First-principles data

| formula | symmetry | theory | result |
|---|---|---|---|
| LaNiSi3 | I4mm | r2SCAN meta-GGA | bulk modulus 115 GPa |
| AgCa₂Sb₂ | #12 | r2SCAN+rVV10 | absorption cross section per particle volume (C_abs/V) for a small sphere immersed in water, 400 to 700 nm 15 μm²/μm³; absorption cross section per particle volume (C_abs/V) for a small sphere immersed in water, 700 to 1350 nm 4.3 μm²/μm³ |